First-principles data

crystal	symmetry	case	functional	remark	result
zirconium titanate	Cmmm	shear strain of +0.75% between the [100] and [001] directions	DFT (PBE)	-	ΔE vs. the undeformed cell 0.248 meV per atom; shear stress component 0.961 GPa
IrNiGe2	Pmn21	+1% biaxial strain in the (001) plane	PET-OMat-S (machine-learned potential)	-	ΔE vs. the undeformed cell 2.148 meV per atom; average of the two in-plane principal stresses (tension taken as positive) 2.261 GPa
Sr₂HfTiO₆	P4mm	+1.5% equibiaxial strain in (001)	MACE-MPA-0+D3(BJ) (machine-learned potential)	-	ΔE vs. the undeformed cell 6.221 meV per atom; average of the two in-plane principal stresses (tension taken as positive) 4.959 GPa
IrNi₃Si₈	R-3m	+2.4% equibiaxial strain in (0001)	PET-MAD-S 1.6 (machine-learned potential)	-	ΔE vs. the undeformed cell 10.24 meV per atom; average of the two in-plane principal stresses (tension taken as positive) 5.076 GPa
cubic Cs3AlF6	Fm-3m	+0.5% uniaxial strain along [110]	PET-MAD-S 1.6 (machine-learned potential)	-	ΔE vs. the undeformed cell 0.035 meV per atom; stress along the uniaxial loading direction (positive for tension) 0.128 GPa
divanadium hydride	I4₁/amd	-1% equibiaxial strain in (001)	DFT (PBEsol)	doubtful	ΔE vs. the undeformed cell 2.280 meV per atom
Ba₃Cd₂Sb₄	C2/m	+2% [010] uniaxial strain	WC	-	ΔE vs. the undeformed cell 1.382 meV per atom; stress along the uniaxial loading direction (positive for tension) 0.652 GPa
Cd₅S₂SeTe₂	I-4m2	[001] axis strained by +2.4%, remaining dimensions unchanged	DFT (PBE)	-	ΔE vs. the undeformed cell 2.766 meV per atom; stress along the uniaxial loading direction (positive for tension) 1.230 GPa
cassiterite (tin(IV) oxide)	-	+2% equibiaxial strain in (001), other strain components zero	rigid-ion Morse (force field)	-	ΔE vs. the undeformed cell 13.86 meV per atom; average of the two in-plane principal stresses (tension taken as positive) 8.778 GPa
molybdenum mononitride	P6₃/mmc	+1% equibiaxial strain in (0001)	rSCAN	doubtful: it includes the strain energy of another functional's geometry	ΔE vs. the undeformed cell -0.665 meV per atom
hafnium(IV) silicate	P2₁	-1% equibiaxial strain in (001)	B3LYP+D3(BJ)	doubtful: it includes the strain energy of another functional's geometry	ΔE vs. the undeformed cell -2.182 meV per atom
Ta₂NbW₂C₅	R-3m	+3% equibiaxial strain in (0001), other strain components zero	PET-MAD-S 1.6 (machine-learned potential)	-	ΔE vs. the undeformed cell 36.83 meV per atom; average of the two in-plane principal stresses (tension taken as positive) 17.66 GPa
Ni3Cu4	C2/m	+0.5% uniaxial strain along [010]	MEAM (force field)	-	ΔE vs. the undeformed cell 0.163 meV per atom; stress along the uniaxial loading direction (positive for tension) 0.903 GPa
Ge₉Si	R3m	-1% equibiaxial strain in (0001)	Tersoff (force field)	-	ΔE vs. the undeformed cell 2.680 meV per atom; average of the two in-plane principal stresses (tension taken as positive) -1.947 GPa
FeCoB₂	P2₁/m	+1% [100] uniaxial strain	PET-OMat-S (machine-learned potential)	-	ΔE vs. the undeformed cell 0.872 meV per atom; stress along the uniaxial loading direction (positive for tension) 3.536 GPa
rutile NiF2	P42/mnm	+1.6% uniaxial strain along [110], other dimensions held	PET-OMat-S (machine-learned potential)	-	ΔE vs. the undeformed cell 1.864 meV per atom; stress along the uniaxial loading direction (positive for tension) 3.166 GPa
1T-hafnium(IV) selenide	-	-0.5% [11-20] uniaxial strain	DFT-LDA	-	ΔE vs. the undeformed cell 0.248 meV per atom; stress along the uniaxial loading direction (positive for tension) -0.609 GPa
15R-zinc monosulfide	R3m	-1.2% [11-20] uniaxial strain	Stillinger-Weber (force field)	-	ΔE vs. the undeformed cell 0.624 meV per atom; stress along the uniaxial loading direction (positive for tension) -0.867 GPa
B2 MnZn	Pm-3m	-2.4% equibiaxial strain in (001)	PET-OMat-S (machine-learned potential)	-	ΔE vs. the undeformed cell -1.213 meV per atom; average of the two in-plane principal stresses (tension taken as positive) 1.020 GPa
ZrTi5	P-6m2	+3% uniaxial strain along [11-20], other dimensions held	PET-MAD-S 1.6 (machine-learned potential)	-	ΔE vs. the undeformed cell 6.598 meV per atom; stress along the uniaxial loading direction (positive for tension) 3.979 GPa
Pb₆PAs₃	R-3m	+1.5% equibiaxial strain in (0001)	DFT (PBEsol)	-	ΔE vs. the undeformed cell 1.578 meV per atom; average of the two in-plane principal stresses (tension taken as positive) 0.592 GPa
cubic barium metatitanate	-	-4.5% equibiaxial strain in (001)	DFT (PBE)	-	ΔE vs. the undeformed cell 60.90 meV per atom; average of the two in-plane principal stresses (tension taken as positive) -17.87 GPa
Sc₂GeSiO₇	Cm	+2.4% equibiaxial strain in (010), other strain components zero	rigid-ion Morse (force field)	-	ΔE vs. the undeformed cell 14.77 meV per atom; average of the two in-plane principal stresses (tension taken as positive) 7.644 GPa
tungstia	Cmcm	shear strain of +4.5% between the [001] and [100] directions	MACE-MPA-0 (machine-learned potential)	-	ΔE vs. the undeformed cell 5.694 meV per atom; shear stress component 2.778 GPa
Ge₂STe	Cm	+1.2% [100] uniaxial strain	DFT (PBE)	-	ΔE vs. the undeformed cell 0.257 meV per atom; stress along the uniaxial loading direction (positive for tension) 0.287 GPa
anatase titanium(IV) oxide	I4₁/amd	-0.5% [110] uniaxial strain	CHGNet 0.3.0 (machine-learned potential)	-	ΔE vs. the undeformed cell 0.104 meV per atom; stress along the uniaxial loading direction (positive for tension) -0.543 GPa
As₃Sb	Pm	-1.6% [001] uniaxial strain	DFT (PBEsol)	-	ΔE vs. the undeformed cell 2.473 meV per atom; stress along the uniaxial loading direction (positive for tension) -2.231 GPa
SnGeSi₂O₈	P2/m	+2.4% equibiaxial strain in (001)	MACE-MPA-0+D3(BJ) (machine-learned potential)	-	ΔE vs. the undeformed cell 13.02 meV per atom; average of the two in-plane principal stresses (tension taken as positive) 9.231 GPa
W2MoS3Se3	Cm	+1.5% biaxial strain in the (001) plane, other dimensions held	PBE+D3(BJ)	-	ΔE vs. the undeformed cell 6.312 meV per atom; average of the two in-plane principal stresses (tension taken as positive) 3.736 GPa
Cd2ZnTe3	I-4m2	-3% biaxial strain in the (001) plane	MACE-MPA-0 (machine-learned potential)	-	ΔE vs. the undeformed cell 7.753 meV per atom; average of the two in-plane principal stresses (tension taken as positive) -1.242 GPa
BaZnCO₃F₂	P6₃/m	+1.5% equibiaxial strain in (10-10)	PET-OMat-S (machine-learned potential)	-	ΔE vs. the undeformed cell 1.502 meV per atom; average of the two in-plane principal stresses (tension taken as positive) 1.158 GPa
Al2TaNbO8	Cm	-0.75% biaxial strain in the (001) plane	MACE-MPA-0+D3(BJ) (machine-learned potential)	-	ΔE vs. the undeformed cell 1.443 meV per atom; average of the two in-plane principal stresses (tension taken as positive) -2.594 GPa